* Ti(CH3)2Cp2 adsorbed on Si-terminated C54-TiSi2(111) precovered with 13.2 H per nm², 1.82 nm² cell: rev-vdW-DF2 (remark: the surface itself rearranges; the layer rearranges into a lower form than its reference; the layer has a lower arrangement that the search missed; the search may have missed a lower arrangement of the layer; may include a further rebuilding of the surface) longest Ti-C bond length in the adsorbate 2.45 Å, longest C–C bond in the adsorbed species 1.43 Å